First-principles data

Lu3ScC2F4 (Cm)
functional: HSE06+D3(BJ)
calculated energy band gap: 1.8 eV

TiCrRu5Ir (Amm2)
functional: DFT-HSE06
volume: 13 Å³/atom